First-principles data

2H-AlN, Si_N, spin-polarized, total moment 0 μB at charge state +5 and 1 μB at charge state +4, not the lowest-energy structure but a metastable one at charge state +4 by hybrid DFT (HSE06) (remark: the same atoms are lower as another defect; it has rearranged away from the named sites; one charge is never the lowest (negative U); an unsure charge correction; one vibration describes it poorly; such values missed their lab check) -> Huang–Rhys factor in charge state +5, starting from the geometry of charge state +4 46, effective vibrational quantum ħΩ at charge +5 along the generalized coordinate Q between charge states +5 and +4 44 meV, Huang–Rhys factor in charge state +4, starting from the geometry of charge state +5 49, effective vibrational quantum ħΩ at charge +4 along the generalized coordinate Q between charge states +5 and +4 25 meV
beta-Si₃N₄, Cd_Si, net magnetization 1 μB (q = +1), 2 μB (q = 0) by DFT (r2SCAN) (remark: the spin is unsure; a lower electronic state was found; one vibration describes it poorly; one charge would lose its carrier to a band; from an extrapolated curve; such values missed their lab check) -> Huang–Rhys factor in charge state +1, starting from the geometry of charge state 0 76
zincblende GaAs (F4̄3m), Niᵢ, spin-polarized, total moment 1 μB at charge state +1 and 0 μB at charge state 0, not the lowest-energy structure but a metastable one at charge state 0 by hybrid DFT (HSE06) (remark: one vibration describes it poorly; such values missed their lab check) -> Huang–Rhys factor in charge state +1, starting from the geometry of charge state 0 18, effective vibrational quantum ħΩ at charge +1 along the generalized coordinate Q between charge states +1 and 0 12 meV, Huang–Rhys factor in charge state 0, starting from the geometry of charge state +1 66, effective vibrational quantum ħΩ at charge 0 along the generalized coordinate Q between charge states +1 and 0 9 meV
c-Si, Ga_Si–Cᵢ center, spin-polarized, total moment 0 μB at charge state +1 and 1 μB at charge state 0, not the lowest-energy structure but a metastable one at charge state 0 by HISS (remark: it has rearranged away from the named sites; one vibration describes it poorly; such values missed their lab check) -> Huang–Rhys factor in charge state +1, starting from the geometry of charge state 0 43, effective vibrational quantum ħΩ at charge +1 along the generalized coordinate Q between charge states +1 and 0 12 meV, effective vibrational quantum ħΩ at charge 0 along the generalized coordinate Q between charge states +1 and 0 11 meV, PL FWHM (0 K, hole capture, initial charge 0) 0.09 eV
alpha-quartz SiO₂ (P3₂21), V_O, net magnetization 0 μB (q = +2), 1 μB (q = +1) by DFT (r2SCAN) (remark: one charge is never the lowest (negative U); one vibration describes it poorly; such values missed their lab check) -> Huang–Rhys factor in charge state +2, starting from the geometry of charge state +1 62, effective vibrational quantum ħΩ at charge +2 along the generalized coordinate Q between charge states +2 and +1 31 meV, Huang–Rhys factor in charge state +1, starting from the geometry of charge state +2 56, effective vibrational quantum ħΩ at charge +1 along the generalized coordinate Q between charge states +2 and +1 45 meV
InGaZnO₄ (P2/m), Hᵢ–Oᵢ center, ordered cations, spin moment of 1 μB in the +2 charge state and 0 μB in the +1 charge state, with the +1 state in a metastable geometry by DFT (r2SCAN) (remark: the pair isn't bound at some charges; one vibration describes it poorly; one charge would lose its carrier to a band; from an extrapolated curve; such values missed their lab check) -> Huang–Rhys factor in charge state +2, starting from the geometry of charge state +1 20
wurtzite ZnO, V_O–Hᵢ center, spin-polarized, total moment 0 μB at charge state +3 and 1 μB at charge state +2, not the lowest-energy structure but a metastable one at charge state +3 by hybrid DFT (HSE06) (remark: one charge is never the lowest (negative U); the pair isn't bound at some charges; one vibration describes it poorly; such values missed their lab check) -> Huang–Rhys factor in charge state +3, starting from the geometry of charge state +2 82, effective vibrational quantum ħΩ at charge +3 along the generalized coordinate Q between charge states +3 and +2 13 meV, effective vibrational quantum ħΩ at charge +2 along the generalized coordinate Q between charge states +3 and +2 16 meV
monoclinic HfO₂ (P2₁/c), Mg_Hf, net magnetization 0 μB (q = 0), 1 μB (q = -1) by DD-r2SCAN (remark: one charge is never the lowest (negative U); one vibration describes it poorly; from an extrapolated curve; such values missed their lab check) -> Huang–Rhys factor in charge state 0, starting from the geometry of charge state -1 34
A-La₂O₃, Zn_La, net magnetization 0 μB (q = -1), 1 μB (q = -2) by hybrid DFT (HSE06) (remark: one charge is never the lowest (negative U); one vibration describes it poorly; from an extrapolated curve; such values missed their lab check) -> Huang–Rhys factor in charge state -2, starting from the geometry of charge state -1 61
alpha-Al₂O₃ (R3̄c), V_Al, spin-polarized, total moment 2 μB at charge state +1 and 3 μB at charge state 0, not the lowest-energy structure but a metastable one at charge state 0 by hybrid DFT (HSE06) (remark: a lower electronic state was found; one vibration describes it poorly; such values missed their lab check) -> Huang–Rhys factor in charge state +1, starting from the geometry of charge state 0 12, effective vibrational quantum ħΩ at charge +1 along the generalized coordinate Q between charge states +1 and 0 106 meV, Huang–Rhys factor in charge state 0, starting from the geometry of charge state +1 99, effective vibrational quantum ħΩ at charge 0 along the generalized coordinate Q between charge states +1 and 0 45 meV, emission linewidth at 0 K for electron capture by the +1 charge state 1.25 eV
zircon-type HfSiO₄, V_Hf, net magnetization 0 μB (q = 0), 1 μB (q = -1) by HISS (remark: a lower electronic state was found; one charge is never the lowest (negative U); one vibration describes it poorly; such values missed their lab check) -> Huang–Rhys factor in charge state 0, starting from the geometry of charge state -1 36, effective vibrational quantum ħΩ at charge 0 along the generalized coordinate Q between charge states 0 and -1 105 meV, Huang–Rhys factor in charge state -1, starting from the geometry of charge state 0 160, effective vibrational quantum ħΩ at charge -1 along the generalized coordinate Q between charge states 0 and -1 33 meV
sinoite (Si₂N₂O), V_N, net magnetization 0 μB (q = +3), 1 μB (q = +2) by HISS (remark: the same atoms are lower as another defect; one charge is never the lowest (negative U); one vibration describes it poorly; such values missed their lab check) -> Huang–Rhys factor in charge state +3, starting from the geometry of charge state +2 51, effective vibrational quantum ħΩ at charge +3 along the generalized coordinate Q between charge states +3 and +2 42 meV, Huang–Rhys factor in charge state +2, starting from the geometry of charge state +3 72, effective vibrational quantum ħΩ at charge +2 along the generalized coordinate Q between charge states +3 and +2 38 meV, emission linewidth at 0 K for electron capture by the +3 charge state 0.53 eV
diamond-cubic Ge (Fd-3m), interstitial Ge, net spin 0 μB at charge +2 and 1 μB at charge +1 by hybrid DFT (HSE06) (remark: one charge is never the lowest (negative U); one vibration describes it poorly; from an extrapolated curve; such values missed their lab check) -> Huang–Rhys factor in charge state +1, starting from the geometry of charge state +2 44
monoclinic Ga₂O₃, Te_O, O site in a shell of 4 Ga, mean radius 2.01 Å, charge states +6 and +5 with net moments of 0 μB and 1 μB respectively, the +5 state being metastable by hybrid DFT (HSE06) (remark: it has rearranged away from the named sites; the same atoms are lower as another defect; one charge is never the lowest (negative U); an unsure charge correction; one vibration describes it poorly; such values missed their lab check) -> Huang–Rhys factor in charge state +6, starting from the geometry of charge state +5 37, effective vibrational quantum ħΩ at charge +6 along the generalized coordinate Q between charge states +6 and +5 49 meV, effective vibrational quantum ħΩ at charge +5 along the generalized coordinate Q between charge states +6 and +5 34 meV
4H-SiC, Agᵢ, net magnetization 0 μB (q = +1), 1 μB (q = 0) by hybrid DFT (HSE06) (remark: one charge is never the lowest (negative U); one vibration describes it poorly; such values missed their lab check) -> Huang–Rhys factor in charge state +1, starting from the geometry of charge state 0 30, effective vibrational quantum ħΩ at charge +1 along the generalized coordinate Q between charge states +1 and 0 27 meV, effective vibrational quantum ħΩ at charge 0 along the generalized coordinate Q between charge states +1 and 0 21 meV, PL FWHM (0 K, hole capture, initial charge 0) 0.29 eV